DFT results

When the reactant complex of the gas-phase protolysis BCl3 + (CH3)3CNH2 → BCl2NHC(CH3)3 + HCl (singlet) is calculated with ωB97M-V//ωB97X-D3(BJ) (remark: not checked against measurements), the enthalpy relative to the separated reactants at 298 K is -111.8 kJ/mol.